Relaxed structures from a DFT study of C on Ge's site at the 90° Shockley partial in Ge (Fd-3m)

They can include metastable forms and reference structures, such as a clean host or a free molecule. Learned potentials proposed many of the starting structures, and made any amorphous part.

The defect in the dipole's cell (CGe575, charge -2), relaxed in r2SCAN:
576
Lattice="19.6666 -19.7399 -0.006 21.9507 19.7399 -0.0039 0 0 16.0607" pbc="T T T"
Ge 17.179 -13.575 0.04
Ge 24.104 -13.559 0.035
Ge 19.491 -12.746 0.032
Ge 26.373 -12.69 0.027
Ge 12.454 -10.29 0.031
Ge 19.461 -10.282 -0.006
Ge 14.793 -9.453 -0.004
Ge 7.798 -6.948 0.049
Ge 10.13 -6.043 0.047
Ge 32.074 6.042 0.039
Ge 34.407 6.944 0.043
Ge 27.413 9.454 -0.002
Ge 29.753 10.286 0.027
Ge 22.706 12.744 0.032
Ge 18.099 13.567 0.044
Ge 25.018 13.566 0.042
Ge 17.911 16.008 0.042
Ge 20.203 16.858 0.048
Ge 21.933 -16.858 0.088
Ge 17.271 -16.041 0.074
Ge 10.119 -3.521 0.063
Ge 5.269 -2.869 0.102
Ge 36.917 2.837 0.073
Ge 9.037 3.027 0.11
Ge 32.078 3.521 0.052
Ge 4.536 3.728 0.092
Ge 24.911 16.027 0.082
Ge 4.934 -0.406 0.241
Ge 39.621 -0.419 0.15
Ge 2.582 0.421 0.176
Ge 37.259 0.362 0.183
Ge 32.789 -0.729 0.386
Ge 9.491 0.647 0.52
Ge 30.432 -0.651 1.546
Ge 11.854 0.665 1.512
Ge 29.981 -3.034 1.844
Ge 16.452 -0.412 1.779
Ge 23.399 -0.406 1.849
Ge 18.81 0.417 1.845
Ge 25.759 0.415 1.795
Ge 29.776 -10.225 1.942
Ge 32.087 -7.086 1.935
Ge 25.234 -6.987 1.946
Ge 20.664 -6.163 1.949
Ge 27.535 -6.18 1.927
Ge 20.783 -3.7 1.911
Ge 27.651 -3.744 1.871
Ge 13.731 -3.629 1.904
Ge 16.137 -2.863 1.9
Ge 23.118 -2.859 1.903
Ge 19.1 2.871 1.896
Ge 26.078 2.866 1.9
Ge 12.306 3.048 1.866
Ge 28.48 3.63 1.908
Ge 21.434 3.708 1.909
Ge 14.619 3.76 1.881
Ge 14.677 6.202 1.921
Ge 21.543 6.17 1.947
Ge 16.969 7.031 1.934
Ge 10.121 7.101 1.941
Ge 12.432 10.241 1.947
Ge 20.661 -13.567 2.045
Ge 15.991 -12.757 2.041
Ge 22.954 -12.733 2.037
Ge 15.969 -10.281 2.007
Ge 22.919 -10.277 1.994
Ge 18.298 -9.459 1.996
Ge 11.288 -9.427 2.039
Ge 25.211 -9.433 1.982
Ge 18.334 -6.992 1.956
Ge 11.303 -6.915 2.043
Ge 34.36 -6.24 2.04
Ge 13.662 -6.115 1.961
Ge 34.308 -3.818 2.002
Ge 28.545 6.116 1.964
Ge 7.85 6.254 2.046
Ge 30.905 6.914 2.037
Ge 23.873 6.995 1.957
Ge 30.92 9.425 2.036
Ge 16.981 9.487 1.961
Ge 23.906 9.46 1.996
Ge 19.286 10.286 1.994
Ge 26.236 10.278 2.009
Ge 19.249 12.737 2.041
Ge 26.209 12.752 2.045
Ge 21.538 13.572 2.044
Ge 18.472 -16.858 2.089
Ge 20.763 -16.024 2.087
Ge 13.669 -13.612 2.054
Ge 6.585 -6.147 2.062
Ge 6.505 -3.671 2.096
Ge 36.531 -2.903 2.101
Ge 8.825 -2.768 2.107
Ge 33.376 2.725 2.073
Ge 5.683 2.895 2.111
Ge 35.69 3.646 2.073
Ge 7.907 3.822 2.106
Ge 21.389 16.026 2.062
Ge 23.693 16.852 2.083
Ge 36.184 -0.451 2.238
Ge 1.463 -0.421 2.173
Ge 40.733 0.417 2.159
Ge 6.043 0.442 2.273
Ge 33.802 0.27 2.373
Ge 8.425 -0.322 2.46
Ge 12.93 -0.306 3.593
Ge 29.27 0.301 3.603
Ge 26.881 -0.416 3.782
Ge 15.33 0.426 3.762
Ge 28.634 -7.027 3.937
Ge 30.949 -6.325 3.936
Ge 24.121 -6.146 3.949
Ge 30.966 -3.926 3.902
Ge 17.289 -3.698 3.915
Ge 24.251 -3.688 3.906
Ge 19.652 -2.872 3.917
Ge 26.578 -2.866 3.875
Ge 12.559 -2.759 3.902
Ge 19.928 -0.414 3.86
Ge 22.28 0.425 3.863
Ge 29.642 2.751 3.906
Ge 15.67 2.874 3.881
Ge 22.567 2.881 3.914
Ge 17.984 3.711 3.902
Ge 24.928 3.703 3.914
Ge 11.255 3.93 3.899
Ge 18.084 6.175 3.939
Ge 11.261 6.331 3.937
Ge 13.575 7.037 3.937
Ge 19.495 -12.741 4.047
Ge 26.371 -12.691 4.043
Ge 12.455 -10.296 4.043
Ge 19.464 -10.278 4.008
Ge 26.34 -10.257 3.995
Ge 14.793 -9.455 4.011
Ge 21.775 -9.446 3.997
Ge 28.629 -9.444 3.952
Ge 14.825 -6.968 3.973
Ge 21.809 -6.985 3.96
Ge 17.179 -6.166 3.959
Ge 32.079 6.022 4.048
Ge 25.029 6.17 3.961
Ge 20.4 6.996 3.958
Ge 27.383 6.969 3.976
Ge 13.577 9.456 3.956
Ge 20.429 9.454 3.997
Ge 27.412 9.453 4.014
Ge 15.865 10.273 3.998
Ge 22.741 10.284 4.006
Ge 29.753 10.286 4.043
Ge 15.832 12.705 4.049
Ge 22.706 12.747 4.046
Ge 21.93 -16.86 4.103
Ge 17.281 -16.03 4.091
Ge 17.184 -13.567 4.054
Ge 24.103 -13.56 4.051
Ge 7.797 -6.948 4.065
Ge 10.129 -6.043 4.062
Ge 10.116 -3.52 4.08
Ge 33.184 -3.016 4.069
Ge 5.26 -2.872 4.11
Ge 36.925 2.864 4.099
Ge 9.035 3.023 4.126
Ge 32.091 3.493 4.055
Ge 4.533 3.727 4.107
Ge 34.408 6.936 4.053
Ge 18.103 13.561 4.056
Ge 25.018 13.566 4.056
Ge 18.002 16.009 4.108
Ge 24.899 16.026 4.087
Ge 20.268 16.859 4.104
Ge 39.632 -0.419 4.179
Ge 2.579 0.418 4.188
Ge 37.282 0.406 4.23
Ge 4.931 -0.409 4.255
Ge 32.711 -0.636 4.465
Ge 9.49 0.644 4.536
Ge 30.362 -0.642 5.547
Ge 11.852 0.662 5.53
Ge 16.451 -0.41 5.795
Ge 25.757 0.415 5.808
Ge 27.536 -6.182 5.942
Ge 20.797 -3.7 5.926
Ge 27.613 -3.743 5.905
Ge 13.73 -3.629 5.917
Ge 29.924 -3.026 5.89
Ge 16.134 -2.861 5.913
Ge 23.139 -2.861 5.918
Ge 23.4 -0.406 5.866
Ge 18.808 0.424 5.861
Ge 19.095 2.881 5.912
Ge 26.078 2.865 5.915
Ge 12.305 3.044 5.882
Ge 28.48 3.629 5.921
Ge 21.433 3.71 5.924
Ge 14.618 3.754 5.898
Ge 14.677 6.194 5.94
Ge 15.972 -10.278 6.023
Ge 22.918 -10.276 6.01
Ge 29.776 -10.225 5.957
Ge 18.301 -9.457 6.011
Ge 25.209 -9.433 5.999
Ge 32.086 -7.089 5.957
Ge 18.337 -6.99 5.971
Ge 25.235 -6.988 5.961
Ge 20.668 -6.162 5.964
Ge 13.661 -6.116 5.976
Ge 28.545 6.115 5.978
Ge 21.54 6.171 5.964
Ge 30.909 6.901 6.048
Ge 16.976 7.003 5.962
Ge 23.871 6.997 5.972
Ge 10.12 7.1 5.957
Ge 16.997 9.446 6
Ge 30.922 9.416 6.049
Ge 23.902 9.464 6.011
Ge 12.433 10.238 5.963
Ge 19.29 10.281 6.012
Ge 26.233 10.279 6.024
Ge 18.474 -16.855 6.108
Ge 20.765 -16.023 6.104
Ge 13.67 -13.599 6.073
Ge 20.662 -13.566 6.061
Ge 15.995 -12.753 6.057
Ge 22.954 -12.732 6.053
Ge 11.289 -9.432 6.053
Ge 11.303 -6.918 6.057
Ge 34.355 -6.236 6.053
Ge 6.582 -6.145 6.077
Ge 34.3 -3.806 6.111
Ge 6.491 -3.671 6.112
Ge 36.526 -2.892 6.114
Ge 8.815 -2.77 6.123
Ge 33.381 2.754 6.106
Ge 5.68 2.894 6.126
Ge 35.696 3.665 6.098
Ge 7.905 3.821 6.121
Ge 7.849 6.253 6.062
Ge 19.252 12.734 6.056
Ge 26.207 12.754 6.061
Ge 21.544 13.568 6.062
Ge 21.437 16.023 6.105
Ge 23.725 16.854 6.114
Ge 1.472 -0.421 6.193
Ge 40.745 0.422 6.181
Ge 36.172 -0.44 6.256
Ge 6.04 0.44 6.288
Ge 33.79 0.308 6.422
Ge 8.422 -0.324 6.476
Ge 12.931 -0.307 7.609
Ge 29.274 0.306 7.629
Ge 26.883 -0.414 7.795
Ge 15.33 0.425 7.78
Ge 30.969 -3.915 7.929
Ge 17.288 -3.698 7.925
Ge 24.254 -3.687 7.936
Ge 19.65 -2.871 7.924
Ge 26.583 -2.864 7.921
Ge 12.558 -2.76 7.916
Ge 19.929 -0.413 7.874
Ge 22.282 0.426 7.879
Ge 29.644 2.757 7.921
Ge 15.67 2.873 7.899
Ge 22.567 2.882 7.928
Ge 17.984 3.709 7.928
Ge 24.928 3.703 7.928
Ge 11.255 3.93 7.914
Ge 19.465 -10.277 8.024
Ge 26.342 -10.256 8.011
Ge 14.793 -9.455 8.027
Ge 21.776 -9.446 8.014
Ge 28.631 -9.441 7.968
Ge 14.824 -6.968 7.987
Ge 21.811 -6.984 7.976
Ge 28.637 -7.023 7.954
Ge 30.951 -6.317 7.956
Ge 17.178 -6.166 7.973
Ge 24.123 -6.145 7.965
Ge 18.084 6.172 7.973
Ge 25.029 6.171 7.974
Ge 11.261 6.332 7.952
Ge 13.576 7.037 7.953
Ge 20.4 6.995 7.977
Ge 27.383 6.969 7.989
Ge 13.578 9.455 7.973
Ge 20.43 9.453 8.018
Ge 27.412 9.454 8.027
Ge 15.866 10.273 8.013
Ge 22.741 10.284 8.027
Ge 21.931 -16.859 8.121
Ge 17.282 -16.029 8.11
Ge 17.185 -13.567 8.071
Ge 24.105 -13.559 8.067
Ge 19.496 -12.74 8.063
Ge 26.372 -12.69 8.059
Ge 12.455 -10.295 8.061
Ge 7.797 -6.948 8.078
Ge 10.129 -6.043 8.076
Ge 10.116 -3.521 8.091
Ge 5.259 -2.872 8.139
Ge 36.926 2.865 8.121
Ge 9.035 3.024 8.141
Ge 32.092 3.494 8.089
Ge 4.534 3.728 8.123
Ge 32.079 6.024 8.071
Ge 34.408 6.937 8.074
Ge 29.753 10.286 8.054
Ge 15.832 12.706 8.059
Ge 22.706 12.746 8.067
Ge 18.103 13.561 8.067
Ge 25.018 13.566 8.076
Ge 18.005 16.01 8.114
Ge 24.898 16.025 8.125
Ge 20.27 16.859 8.122
Ge 33.188 -3.019 8.184
Ge 39.631 -0.419 8.191
Ge 2.582 0.42 8.209
Ge 37.28 0.406 8.247
Ge 4.932 -0.409 8.274
Ge 32.73 -0.632 8.519
Ge 9.49 0.645 8.55
Ge 11.853 0.664 9.545
Ge 30.378 -0.635 9.568
Ge 16.452 -0.413 9.81
Ge 25.769 0.417 9.828
Ge 20.782 -3.699 9.938
Ge 27.657 -3.736 9.945
Ge 13.73 -3.63 9.932
Ge 29.989 -3.024 9.95
Ge 16.136 -2.863 9.927
Ge 23.117 -2.858 9.93
Ge 23.405 -0.405 9.881
Ge 18.809 0.417 9.877
Ge 19.1 2.871 9.928
Ge 26.078 2.868 9.93
Ge 12.305 3.047 9.898
Ge 28.481 3.63 9.938
Ge 21.434 3.708 9.94
Ge 14.618 3.759 9.915
Ge 15.968 -10.282 10.038
Ge 22.922 -10.274 10.026
Ge 29.778 -10.223 9.973
Ge 18.298 -9.459 10.026
Ge 25.215 -9.429 10.015
Ge 32.09 -7.083 9.977
Ge 18.334 -6.992 9.985
Ge 25.238 -6.983 9.977
Ge 20.664 -6.162 9.977
Ge 27.54 -6.174 9.958
Ge 13.662 -6.116 9.991
Ge 28.544 6.117 9.993
Ge 14.677 6.2 9.959
Ge 21.542 6.17 9.98
Ge 16.969 7.028 9.988
Ge 23.873 6.995 9.987
Ge 10.122 7.102 9.972
Ge 16.983 9.483 10.038
Ge 23.906 9.46 10.027
Ge 12.434 10.243 9.978
Ge 19.287 10.285 10.03
Ge 26.236 10.278 10.04
Ge 18.473 -16.858 10.127
Ge 20.764 -16.023 10.121
Ge 13.667 -13.611 10.091
Ge 20.663 -13.565 10.077
Ge 15.99 -12.758 10.073
Ge 22.956 -12.731 10.069
Ge 11.288 -9.427 10.068
Ge 11.302 -6.915 10.072
Ge 34.364 -6.239 10.071
Ge 6.585 -6.147 10.092
Ge 6.504 -3.671 10.128
Ge 36.533 -2.908 10.128
Ge 8.824 -2.768 10.138
Ge 33.378 2.723 10.142
Ge 5.683 2.896 10.141
Ge 35.691 3.647 10.124
Ge 7.907 3.823 10.137
Ge 7.851 6.255 10.077
Ge 30.905 6.915 10.061
Ge 30.919 9.426 10.062
Ge 19.248 12.736 10.071
Ge 26.209 12.752 10.077
Ge 21.537 13.571 10.081
Ge 21.389 16.024 10.149
Ge 23.693 16.851 10.145
Ge 34.31 -3.82 10.226
Ge 1.466 -0.42 10.21
Ge 40.738 0.418 10.199
Ge 36.185 -0.457 10.271
Ge 6.044 0.443 10.303
Ge 8.425 -0.322 10.491
Ge 33.805 0.266 10.488
Ge 12.931 -0.308 11.623
Ge 29.305 0.305 11.665
Ge 26.901 -0.413 11.815
Ge 15.33 0.424 11.794
Ge 17.286 -3.699 11.942
Ge 24.232 -3.687 11.94
Ge 19.648 -2.872 11.943
Ge 26.552 -2.86 11.92
Ge 12.561 -2.761 11.932
Ge 19.932 -0.416 11.889
Ge 22.285 0.425 11.894
Ge 29.642 2.762 11.942
Ge 15.671 2.871 11.912
Ge 22.568 2.88 11.944
Ge 17.986 3.704 11.938
Ge 24.929 3.703 11.945
Ge 11.256 3.934 11.931
Ge 19.461 -10.281 12.038
Ge 26.345 -10.254 12.028
Ge 14.793 -9.453 12.042
Ge 21.772 -9.448 12.028
Ge 28.636 -9.437 11.983
Ge 14.825 -6.967 12.002
Ge 21.806 -6.986 11.989
Ge 28.632 -7.021 11.969
Ge 30.945 -6.312 11.972
Ge 17.178 -6.166 11.988
Ge 24.118 -6.146 11.978
Ge 31.063 -3.917 12
Ge 18.087 6.166 11.98
Ge 25.03 6.17 11.99
Ge 11.264 6.338 11.969
Ge 13.577 7.046 11.97
Ge 20.401 6.996 11.992
Ge 27.384 6.969 12.005
Ge 13.58 9.468 11.99
Ge 20.432 9.456 12.032
Ge 27.413 9.453 12.043
Ge 22.744 10.282 12.039
Ge 21.934 -16.857 12.135
Ge 17.274 -16.04 12.126
Ge 17.179 -13.574 12.086
Ge 24.106 -13.557 12.083
Ge 19.491 -12.745 12.077
Ge 26.375 -12.687 12.074
Ge 12.454 -10.289 12.074
Ge 7.798 -6.948 12.094
Ge 10.13 -6.043 12.092
Ge 10.119 -3.521 12.108
Ge 5.269 -2.869 12.148
Ge 36.92 2.84 12.147
Ge 32.08 3.525 12.092
Ge 4.537 3.73 12.139
Ge 32.075 6.044 12.079
Ge 34.408 6.946 12.086
Ge 15.848 10.33 12.06
Ge 29.753 10.287 12.071
Ge 22.706 12.744 12.08
Ge 15.801 12.787 12.127
Ge 18.095 13.565 12.08
Ge 25.018 13.566 12.09
Ge 24.911 16.027 12.131
Ge 39.625 -0.42 12.213
Ge 2.584 0.421 12.221
Ge 9.037 3.026 12.156
Ge 17.907 16.003 12.184
Ge 20.199 16.854 12.178
Ge 4.936 -0.406 12.288
Ge 37.269 0.369 12.282
Ge 33.352 -3.129 12.445
Ge 32.771 -0.716 12.594
Ge 9.491 0.646 12.566
Ge 30.39 -0.669 13.605
Ge 11.854 0.662 13.559
Ge 16.452 -0.412 13.825
Ge 25.776 0.415 13.846
Ge 27.59 -3.752 13.934
Ge 13.731 -3.63 13.948
Ge 29.897 -3.043 13.918
Ge 16.135 -2.863 13.944
Ge 23.121 -2.859 13.948
Ge 23.41 -0.406 13.895
Ge 18.809 0.418 13.89
Ge 19.099 2.872 13.942
Ge 26.079 2.867 13.946
Ge 12.306 3.045 13.912
Ge 14.619 3.755 13.928
Ge 22.915 -10.279 14.04
Ge 29.808 -10.182 13.988
Ge 18.301 -9.456 14.042
Ge 25.206 -9.437 14.029
Ge 18.336 -6.99 14.001
Ge 25.226 -6.993 13.991
Ge 32.134 -6.998 13.986
Ge 20.666 -6.162 13.994
Ge 27.524 -6.188 13.972
Ge 13.663 -6.116 14.006
Ge 20.785 -3.699 13.955
Ge 28.479 3.633 13.956
Ge 21.434 3.708 13.955
Ge 28.545 6.118 14.01
Ge 14.677 6.196 13.97
Ge 21.543 6.17 13.994
Ge 16.973 7.011 13.992
Ge 23.874 6.995 14.003
Ge 10.139 7.133 13.987
Ge 16.992 9.46 14.031
Ge 23.906 9.461 14.042
Ge 12.474 10.305 13.993
Ge 19.288 10.289 14.043
Ge 18.476 -16.857 14.139
Ge 20.766 -16.023 14.134
Ge 13.673 -13.588 14.103
Ge 20.66 -13.567 14.091
Ge 15.996 -12.748 14.088
Ge 22.952 -12.733 14.083
Ge 15.972 -10.275 14.053
Ge 11.289 -9.427 14.084
Ge 11.303 -6.916 14.088
Ge 6.585 -6.147 14.107
Ge 34.344 -5.902 14.096
C 34.303 -3.838 14.146
Ge 6.504 -3.671 14.143
Ge 33.373 2.804 14.133
Ge 35.695 3.68 14.128
Ge 7.865 6.272 14.092
Ge 30.905 6.915 14.079
Ge 30.92 9.425 14.079
Ge 26.236 10.278 14.055
Ge 19.242 12.742 14.085
Ge 26.21 12.752 14.091
Ge 21.537 13.566 14.093
Ge 21.426 16.02 14.136
Ge 23.718 16.856 14.144
Ge 36.184 -3.032 14.151
Ge 8.824 -2.769 14.154
Ge 1.472 -0.418 14.221
Ge 40.745 0.422 14.209
Ge 5.69 2.903 14.156
Ge 7.915 3.835 14.151
Ge 36.1 -0.511 14.274
Ge 6.047 0.447 14.319
Ge 8.426 -0.323 14.506
Ge 33.804 0.387 14.469
Ge 12.931 -0.308 15.638
Ge 29.3 0.295 15.68
Ge 26.899 -0.416 15.837
Ge 15.33 0.424 15.808
Ge 31.021 -3.928 15.899
Ge 33.325 -3.148 15.879
Ge 26.555 -2.863 15.939
Ge 12.561 -2.761 15.948
Ge 19.93 -0.416 15.903
Ge 22.283 0.425 15.906
Ge 15.67 2.872 15.928
Ge 11.257 3.935 15.943
Ge 26.342 -10.257 16.039
Ge 21.772 -9.449 16.044
Ge 28.632 -9.442 15.997
Ge 14.825 -6.967 16.018
Ge 21.806 -6.987 16.007
Ge 28.626 -7.027 15.984
Ge 30.937 -6.322 15.978
Ge 17.179 -6.166 16.004
Ge 24.117 -6.147 15.995
Ge 17.286 -3.699 15.958
Ge 24.234 -3.688 15.961
Ge 19.648 -2.872 15.959
Ge 29.641 2.755 15.953
Ge 22.568 2.88 15.959
Ge 17.986 3.704 15.954
Ge 24.929 3.703 15.96
Ge 18.087 6.166 15.993
Ge 25.03 6.17 16.005
Ge 11.264 6.338 15.981
Ge 13.577 7.046 15.979
Ge 20.401 6.996 16.005
Ge 27.384 6.97 16.022
Ge 13.579 9.468 15.998
Ge 20.432 9.456 16.044
Ge 15.846 10.334 16.01
Ge 15.804 12.792 16.049
Ge 22.744 10.282 16.054
